BInSb2 (P3m1) by PBEsol -> formation energy from the elements 0.45 eV atom⁻¹
fluorite magnesium fluoride (Fm-3m) by r²SCAN -> formation energy from the elements -3.67 eV atom⁻¹; vs expt.: MgF2 (sellaite, P42/mnm): formation enthalpy = -1124.2 kJ/mol (298 K)
ordered In0.5Ga0.5P0.75As0.25 (Pm) by PET-OMat-S (machine-learned potential) -> V/N 24.4 A^3/atom
MgPb2Se2Te (P-3m1) by r²SCAN (remark: without LO-TO splitting) -> maximum zone-center phonon frequency (no LO-TO splitting) 214 cm-1
intermetallic FeCoMnNi (P4mm), same cell size and shape as FeCoPtNi by LDA (remark: doubtful) -> average electron speed at the Fermi level 2.125 10⁵ m/s
molybdenum cobalt nickel silicide MoCoNiSi6 (I4mm), ε_biax = -1.5% in the (001) plane by PBE -> unit-cell edge length a 3.587 Å, unit-cell parameter c 19.30 Å, mass per unit volume 5.111 g/cm³, nearest-neighbor distance averaged over all atoms 2.340 Å, shortest Mo–neighbor distance in the first coordination shell 2.583 Å, distance from molybdenum to the furthest atom in its first coordination sphere 2.625 Å
intermetallic V2Al (P4_2/mnm) by PBE -> lowest optical phonon frequency at Γ (imaginary shown as negative) 83.30 cm-1
hafnium zirconium tantalum nitride HfZrTaN3 (P2_1/m) by PET-OMat-S (machine-learned potential) -> formation energy from the elements -1.53 eV atom⁻¹
WMoO6 (P4cc), +0.5% biaxial strain in the (001) plane by PBEsol -> V/N 13.5 A^3/atom
Mg2STe (P63mc) by PBEsol+D3(BJ) -> lowest optical phonon frequency at Γ (imaginary shown as negative) 36.95 cm-1
indium chromium oxide InCrO3 (Pna2_1), ε_biax = +0.8% in the (100) plane by PBE -> unit-cell edge length a 5.381 Å, b lattice parameter 5.330 Å, unit-cell parameter c 7.680 Å, mass per unit volume 6.477 g/cm³, nearest-neighbor distance averaged over all atoms 2.032 Å, shortest In–neighbor distance in the first coordination shell 2.161 Å
W2Zr2Se7Te (P3m1), on the lattice of W2Mo2Se7Te by r2SCAN+rVV10 -> electronic DOS in a window of about ±0.4 eV centered on the Fermi energy 0.367 states/eV per atom